We ran SCAN on the iron tantalum sulfide FeTaS4 (P-6m2, No. 187) and found that its magnetic moment is 0.40 μ_B/atom.

We ran LAK on the tin strontium titanium oxide SnSrTi2O6 (P4mm, No. 99) (remark: doubtful) and found that its average electron effective mass is 0.79 m₀.

When the hafnium zirconium vanadium sulfide HfZrVS6 (P3m1, No. 156) is calculated with DFT-LDA, the maximum site-projected spin moment is 1.024 μ_B.

We ran DFT (PBEsol) on the niobium tungsten oxide NbWO5 (I4mm, No. 107) (at 3 gigapascals) and found that its theoretical E_gap is 0.00 eV.

We ran DFT (PBEsol) on HfZr3O8 (Pmm2) (-1.6% uniaxial strain along [010]) and found that its V/N is 11.0 Å^3/atom.

When the niobium molybdenum nitride NbMoN2 (Imm2, No. 44) is calculated with MACE-MPA-0 (machine-learned potential), the VRH shear modulus G is 154.9 GPa, the Young's modulus E in the Hill approximation is 409.4 GPa, the Poisson's ratio (Voigt–Reuss–Hill average) is 0.322, the longitudinal wave speed cL in a polycrystal is 8.277 km/s, the transverse sound velocity vt of the polycrystalline aggregate is 4.241 km/s and the θD from the mean sound velocity is 646.8 K.

As measured, unstrained Ga2O3 (α (corundum), R-3c) has a smallest direct gap of 5.3 eV. We ran GW (G0W0@PBE) on α-Ga2O3 (R-3c, No. 167) (+1.5% axial strain in the [1-100] direction) and found that its theoretical lowest direct band-gap energy E_dir is 4.629 eV.

When HfW5N6 (P-6m2) is calculated with DFT (PBE) (remark: doubtful: it includes the strain energy of another functional's geometry), the E_form is -0.14 eV per atom.

When Si2SnGe (P-4m2) is calculated with LAK, the V/N is 25.1 Å^3/atom.

When Ga2Cu intermetallic (P4/mmm, No. 123) is calculated with DFT (PBE) (remark: without LO-TO splitting), the maximum zone-center phonon frequency (no LO-TO splitting) is 219 cm^-1.

When an ultrathin sheet of vanadium telluride VTe2 is calculated with revPBE, the maximum site-projected spin moment is 0.984 μ_B.

We ran SCAN on chalcopyrite MgSiN2 (+1% axial strain along [001] at fixed cross-section) (remark: doubtful: the differences between the cells may be largely numerical noise or rounding) and found that its hole eff. mass (directional harmonic avg.) is 1.488 m₀.